DFT results

With DFT (r2SCAN), we obtain for monoclinic MnTa2Te4 (C2/m, No. 12) a field gradient Vzz (Mn) of -2.25 ×10²¹ V/m², a field gradient's asymmetry (Mn) of 0.75, a quadrupole coupling size (Mn) of 17.9 MHz, a highest NQR line (Mn) of 4.95 MHz, a field gradient Vzz (Ta) of -6.80 ×10²¹ V/m² and a field gradient's asymmetry (Ta) of 0.37.
With DFT (r2SCAN), we obtain for orthorhombic TmNiSn (Pnma, No. 62) a field gradient Vzz (Ni) of 2.09 ×10²¹ V/m², a field gradient's asymmetry (Ni) of 0.90, a quadrupole coupling size (Ni) of 8.19 MHz, a highest NQR line (Ni) of 4.62 MHz, a field gradient Vzz (Sn) of 10.7 ×10²¹ V/m² and a field gradient's asymmetry (Sn) of 0.08.
Calculations on tetragonal Ta2Be (I4/mcm, No. 140) with DFT (r2SCAN) yield a field gradient Vzz (Ta) of 19.5 ×10²¹ V/m², a field gradient's asymmetry (Ta) of 0.32, a quadrupole coupling size (Ta) of 1491 MHz, a highest NQR line (Ta) of 316 MHz, a field gradient Vzz (Be) of 0.19 ×10²¹ V/m² and a field gradient's asymmetry (Be) of 0.00.
Calculations on tetragonal W2Fe5SiB2 (P4/mbm, No. 127) with DFT (r2SCAN) yield a field gradient Vzz (W) of -23.2 ×10²¹ V/m², a field gradient's asymmetry (W) of 0.98, a field gradient Vzz (Si) of 1.38 ×10²¹ V/m², a field gradient's asymmetry (Si) of 0.00, a field gradient Vzz (B) of 0.10 ×10²¹ V/m² and a field gradient's asymmetry (B) of 0.97.
Calculations on Rb3AgI2 (I4/mmm) with r2SCAN+rVV10 yield a field gradient Vzz (Ag) of 0.24 ×10²¹ V/m², a field gradient's asymmetry (Ag) of 0.00, a field gradient Vzz (I) of 0.43 ×10²¹ V/m², a field gradient's asymmetry (I) of 0.00, a quadrupole coupling size (I) of 7.23 MHz and a highest NQR line (I) of 2.17 MHz.
Calculations on tetragonal YSc(AsO4)2 (I-4m2, No. 119) with DFT (r2SCAN) yield a field gradient Vzz (Y) of 3.20 ×10²¹ V/m², a field gradient's asymmetry (Y) of 0.00, a field gradient Vzz (Sc) of -0.132 ×10²¹ V/m², a field gradient's asymmetry (Sc) of 0.00, a quadrupole coupling size (Sc) of 0.702 MHz and a highest NQR line (Sc) of 0.150 MHz.
With r2SCAN+rVV10, we obtain for C12H9BrCl3NO (P-1) a field gradient Vzz (O) of 14.7 ×10²¹ V/m², a field gradient's asymmetry (O) of 0.61, a quadrupole coupling size (O) of 9.08 MHz, a highest NQR line (O) of 2.56 MHz, a field gradient Vzz (N) of -7.78 ×10²¹ V/m² and a field gradient's asymmetry (N) of 0.28.
With DFT (r2SCAN), we obtain for orthorhombic Ba3Mg4Si4 (Immm, No. 71) a field gradient Vzz (Mg) of 0.61 ×10²¹ V/m², a field gradient's asymmetry (Mg) of 0.54, a quadrupole coupling size (Mg) of 2.92 MHz and a highest NQR line (Mg) of 0.833 MHz.
With DFT (r2SCAN), we obtain for orthorhombic Au4ZnGa (Cmc21, No. 36) a field gradient Vzz (Zn) of -2.35 ×10²¹ V/m², a field gradient's asymmetry (Zn) of 0.62, a quadrupole coupling size (Zn) of 6.93 MHz, a highest NQR line (Zn) of 1.95 MHz, a field gradient Vzz (Ga) of 7.18 ×10²¹ V/m² and a field gradient's asymmetry (Ga) of 0.93.
With r2SCAN+rVV10, we obtain for tetragonal Ba3TiS5 (I4/mcm, No. 140) a field gradient Vzz (Ti) of -1.34 ×10²¹ V/m², a field gradient's asymmetry (Ti) of 0.00, a quadrupole coupling size (Ti) of 7.98 MHz and a highest NQR line (Ti) of 1.71 MHz.
Calculations on La2Ni2In3 (C2/m) with DFT (r2SCAN) yield a field gradient Vzz (La) of 11.2 ×10²¹ V/m², a field gradient's asymmetry (La) of 0.83, a quadrupole coupling size (La) of 56.0 MHz, a highest NQR line (La) of 11.1 MHz, a field gradient Vzz (Ni) of -2.23 ×10²¹ V/m² and a field gradient's asymmetry (Ni) of 0.99.
Calculations on tetragonal Y2TaPd9 (P4/mmm, No. 123) with DFT (r2SCAN) yield a field gradient Vzz (Y) of 0.58 ×10²¹ V/m², a field gradient's asymmetry (Y) of 0.00, a field gradient Vzz (Ta) of -6.40 ×10²¹ V/m², a field gradient's asymmetry (Ta) of 0.00, a quadrupole coupling size (Ta) of 491 MHz and a highest NQR line (Ta) of 105 MHz.
Calculations on tetragonal CeAg2Ge2 (I4/mmm, No. 139) with DFT (r2SCAN) yield a field gradient Vzz (Ag) of -3.48 ×10²¹ V/m², a field gradient's asymmetry (Ag) of 0.00, a field gradient Vzz (Ge) of 6.38 ×10²¹ V/m², a field gradient's asymmetry (Ge) of 0.00, a quadrupole coupling size (Ge) of 30.2 MHz and a highest NQR line (Ge) of 5.04 MHz.
Calculations on orthorhombic YZrCo8B2 (Cmmm, No. 65) with DFT (r2SCAN) yield a field gradient Vzz (B) of -0.46 ×10²¹ V/m², a field gradient's asymmetry (B) of 0.45, a quadrupole coupling size (B) of 0.452 MHz and a highest NQR line (B) of 0.234 MHz.
With r2SCAN+U, we obtain for monoclinic Ag2FeTeO6 (P21/c, No. 14) a field gradient Vzz (Ag) of 2.18 ×10²¹ V/m², a field gradient's asymmetry (Ag) of 0.36, a field gradient Vzz (Fe) of -4.87 ×10²¹ V/m², a field gradient's asymmetry (Fe) of 0.06, a field gradient Vzz (Te) of -3.43 ×10²¹ V/m² and a field gradient's asymmetry (Te) of 0.19.
Calculations on orthorhombic Sr3LaCu4O8 (Pmc21, No. 26) with r2SCAN+U yield a field gradient Vzz (La) of 15.1 ×10²¹ V/m², a field gradient's asymmetry (La) of 0.38, a quadrupole coupling size (La) of 75.3 MHz and a highest NQR line (La) of 15.9 MHz.
Calculations on rhombohedral Sc4Pt3Sn (R-3m, No. 166) with DFT (r2SCAN) yield a field gradient Vzz (Sn) of -5.15 ×10²¹ V/m² and a field gradient's asymmetry (Sn) of 0.00.
Calculations on NaCoScCl6 (P-31c) with r2SCAN+U yield a field gradient Vzz (Cl) of -7.32 ×10²¹ V/m², a field gradient's asymmetry (Cl) of 0.29, a quadrupole coupling size (Cl) of 14.5 MHz and a highest NQR line (Cl) of 7.32 MHz.
Calculations on rhombohedral PbEu2I6 (R-3m, No. 166) with r2SCAN+rVV10 yield a field gradient Vzz (Pb) of 2.20 ×10²¹ V/m², a field gradient's asymmetry (Pb) of 0.00, a field gradient Vzz (Eu) of 0.90 ×10²¹ V/m², a field gradient's asymmetry (Eu) of 0.00, a quadrupole coupling size (Eu) of 19.6 MHz and a highest NQR line (Eu) of 5.88 MHz.
Calculations on CsRb2I3 (P-3m1) with r2SCAN+rVV10 yield a field gradient Vzz (Cs) of -2.07 ×10²¹ V/m², a field gradient's asymmetry (Cs) of 0.00, a quadrupole coupling size (Cs) of 0.171 MHz, a highest NQR line (Cs) of 0.037 MHz, a field gradient Vzz (Rb) of 0.40 ×10²¹ V/m² and a field gradient's asymmetry (Rb) of 0.00.
Calculations on Ta3Ni20B6 (Fm-3m) with DFT (r2SCAN) yield a field gradient Vzz (B) of 0.28 ×10²¹ V/m², a field gradient's asymmetry (B) of 0.00, a quadrupole coupling size (B) of 0.274 MHz and a highest NQR line (B) of 0.137 MHz.
Calculations on orthorhombic Fe14IrGe (Cmmm, No. 65) with DFT (r2SCAN) yield a field gradient Vzz (Ge) of 3.80 ×10²¹ V/m², a field gradient's asymmetry (Ge) of 0.40, a quadrupole coupling size (Ge) of 18.0 MHz and a highest NQR line (Ge) of 2.96 MHz.
With DFT (r2SCAN), we obtain for Rh2ZnIn (P4/mmm) a field gradient Vzz (Rh) of -1.85 ×10²¹ V/m², a field gradient's asymmetry (Rh) of 0.27, a field gradient Vzz (Zn) of -0.44 ×10²¹ V/m², a field gradient's asymmetry (Zn) of 0.00, a quadrupole coupling size (Zn) of 1.29 MHz and a highest NQR line (Zn) of 0.386 MHz.
Calculations on monoclinic Cr2VTe4 (C2/m, No. 12) with DFT (r2SCAN) yield a field gradient Vzz (Cr) of -0.86 ×10²¹ V/m², a field gradient's asymmetry (Cr) of 0.02, a quadrupole coupling size (Cr) of 3.13 MHz, a highest NQR line (Cr) of 1.57 MHz, a field gradient Vzz (V) of 1.35 ×10²¹ V/m² and a field gradient's asymmetry (V) of 0.01.